## H6NiSr in R-3m, No. 166, (11-20) surface plane, 7.0 Å film
r2SCAN meta-GGA results
ionization potential: 5.70 eV

## B2 AlCo in Pm-3m, No. 221, B substituting for Al, 3.12% B
r2SCAN meta-GGA results
remark: doubtful: the k-mesh, or the interpolation on it, may be too coarse
density of states within about 0.4 eV of the Fermi level: 0.436 states/eV per atom

## Ba2IrO4 in I4/mmm, No. 139, (100) surface plane, 4.0 Å film
HSE03 results
density of states within about 0.2 eV of the Fermi level: 0.334 states/eV per atom

## PdPt14Ru in P4/mmm, No. 123, neutral Pd on the Pt site (site 5 of 5), 32-atom cell
GGA-PBEsol results
density of states within about 0.4 eV of the Fermi level: 1.468 states/eV per atom